[r2SCAN] Ti₂Y₂Ge₂C in I4/mmm, No. 139: electric field gradient Vzz at Y = -6.03 ×10²¹ V/m², (Vxx − Vyy)/Vzz at the Y site = 0.00, electric field gradient Vzz at Ti = -12.0 ×10²¹ V/m², (Vxx − Vyy)/Vzz at the Ti site = 0.02, magnitude of the Ti quadrupole coupling constant = 71.5 MHz, position of the highest-frequency peak in the titanium NQR spectrum = 15.3 MHz
[r2SCAN] Yb3AuIn3Ge2 in P-62m: electric field gradient Vzz at In = -9.09 ×10²¹ V/m², (Vxx − Vyy)/Vzz at the In site = 0.12, magnitude of the In quadrupole coupling constant = 170 MHz, position of the highest-frequency peak in the indium NQR spectrum = 28.3 MHz, electric field gradient Vzz at Ge = -12.6 ×10²¹ V/m², (Vxx − Vyy)/Vzz at the Ge site = 0.00